ordered Ta0.25Nb0.75Rh3 (Im-3m, no. 229) by MS1 => E_f -0.62 eV atom⁻¹